* transition state of the gas-phase protolysis Ir(hfac)(CO)2 + HI → IrI(CO)2 + Hhfac, singlet path, step 2 of 2; Hhfac: hexafluoroacetylacetone (enol), hfac: hexafluoroacetylacetonate: ωB97X-D3(BJ) magnitude of the imaginary frequency 47 cm-1, Ir-H distance (additional bond between the two reactants) 1.53 Å, Ir-H Mayer bond order (additional bond between the two reactants) 0.89, C-I distance (additional bond between the two reactants) 4.51 Å, C-I Mayer bond order (additional bond between the two reactants) 0.13, total Hirshfeld charge on the first reactant's atoms 0.10 e
* first transition state for Ta–O bond cleavage in TaO(OH)2-OTaO(OH)2 (Ta2O5 cluster model) by H3PO4 in water, 3 further explicit waters, etchant at 1 mol/L, a path on which the metal first binds the new group; at this point: Ta-O forms: B3LYP-D4/C-PCM magnitude of the imaginary frequency 95 cm-1
* transition state of the gas-phase oxidative addition Pt(CH3)2(cod) + SiH2Cl2 → Pt(SiH2Cl)(CH3)2(cod)Cl, singlet path; cod: 1,5-cyclooctadiene: ωB97X-D3(BJ) magnitude of the imaginary frequency 72 cm-1, total Hirshfeld charge on the first reactant's atoms 0.24 e
* the transition state of the gas-phase protolysis SiBrI3 + HI → SiI4 + HBr, singlet path: ωB97X-D3(BJ) magnitude of the imaginary frequency 440 cm-1, Br-I distance (additional bond between the two reactants) 3.31 Å, Br-I Mayer bond order (additional bond between the two reactants) 0.12, total Hirshfeld charge on the first reactant's atoms 0.04 e
* the transition state of the gas-phase ligand exchange SnH3Cl + AlH3 → SnH4 + AlH2Cl, singlet path: ωB97X-D3(BJ) magnitude of the imaginary frequency 158 cm-1, Sn-Al distance (additional bond between the two reactants) 3.17 Å, Sn-Al Mayer bond order (additional bond between the two reactants) 0.17, total Hirshfeld charge on the first reactant's atoms 0.12 e
* the transition state of the gas-phase protolysis B(CH3)3 + CH3CH2OH → B(CH3)2(OCH2CH3) + CH4, singlet path: ωB97X-D3(BJ) magnitude of the imaginary frequency 1388 cm-1, B-H distance (additional bond between the two reactants) 1.44 Å, B-H Mayer bond order (additional bond between the two reactants) 0.17, total Hirshfeld charge on the first reactant's atoms -0.09 e
* Ga(CH3)3 + GeH4 → GaH(CH3)2 + GeH3CH3 TS (ligand exchange, gas phase), singlet pathway: ωB97X-D3(BJ) magnitude of the imaginary frequency 384 cm-1, Ga-Ge distance (additional bond between the two reactants) 2.70 Å, Ga-Ge Mayer bond order (additional bond between the two reactants) 0.30, total Hirshfeld charge on the first reactant's atoms -0.02 e
* transition state for hydrolytic cleavage of the Sn-O bond of the Sn(OH)2F-OSn(OH)3 cluster of SnO2 under acid attack by H3O⁺ in water, 3 further explicit waters, etchant at 1 mol/L, hydrolysis; at this point: Sn-O breaks: B3LYP-D4/C-PCM magnitude of the imaginary frequency 90 cm-1
* transition state of the gas-phase reaction Hf(MeCp)2(CH3)2 + SiH(NH2)3 → HfH(MeCp)2(CH3) + Si(CH3)(NH2)3, singlet path; second reactant: a molecular model of a hydride on nitride; surface modeled: silicon nitride: ωB97X-D3(BJ) magnitude of the imaginary frequency 76 cm-1, Hf-Si distance (additional bond between the two reactants) 3.24 Å, Hf-Si Mayer bond order (additional bond between the two reactants) 0.26, total Hirshfeld charge on the first reactant's atoms 0.19 e
* gas-phase abstraction TS connecting the reactants CrO2Cl2 + SiH3 to the products CrO2Cl + SiH3Cl, via the spin-doublet route: ωB97X-D3(BJ) magnitude of the imaginary frequency 924 cm-1, total Hirshfeld charge on the first reactant's atoms -0.02 e, net spin population on the first reactant's atoms 0.16
* transition state of the gas-phase oxidative addition CuCp + H2O → CuHCp(OH), singlet pathway: ωB97X-D3(BJ) magnitude of the imaginary frequency 725 cm-1, total Hirshfeld charge on the first reactant's atoms 0.26 e
* SnH2Cl2 + AlH3 → SnH3Cl + AlH2Cl TS (ligand exchange, gas phase), singlet pathway: ωB97X-D3(BJ) magnitude of the imaginary frequency 163 cm-1, Sn-Al distance (additional bond between the two reactants) 3.10 Å, Sn-Al Mayer bond order (additional bond between the two reactants) 0.18, total Hirshfeld charge on the first reactant's atoms 0.06 e
* the transition state of the gas-phase ligand exchange Ti(CH3)Cl3 + AlCl3 → TiCl4 + Al(CH3)Cl2, singlet path: ωB97X-D3(BJ) magnitude of the imaginary frequency 46 cm-1, total Hirshfeld charge on the first reactant's atoms 0.07 e
* gas-phase oxidative-addition TS for RuH2(PF3)3 + SiH2Cl2 → RuH2(SiH2Cl)Cl(PF3)3, singlet pathway: ωB97X-D3(BJ) magnitude of the imaginary frequency 94 cm-1, H-Si distance (additional bond between the two reactants) 1.98 Å, H-Si Mayer bond order (additional bond between the two reactants) 0.24, total Hirshfeld charge on the first reactant's atoms 0.09 e
* Pt(CH2CHCH2)2 + SiCl(CH3)3 → Pt(CH2CHCH2)Cl + Si(CH2CHCH2)(CH3)3 TS (ligand exchange, gas phase), singlet PES, step 1/2: ωB97X-D3(BJ) magnitude of the imaginary frequency 84 cm-1, Pt-Si distance (additional bond between the two reactants) 2.63 Å, Pt-Si Mayer bond order (additional bond between the two reactants) 0.37, total Hirshfeld charge on the first reactant's atoms 0.02 e
* SiHCl3 + CH3CH2OH → SiCl3OCH2CH3 + H2 protolysis transition state in the gas phase, singlet pathway: ωB97X-D3(BJ) magnitude of the imaginary frequency 1363 cm-1, Si-H distance (additional bond between the two reactants) 1.87 Å, Si-H Mayer bond order (additional bond between the two reactants) 0.19, total Hirshfeld charge on the first reactant's atoms -0.18 e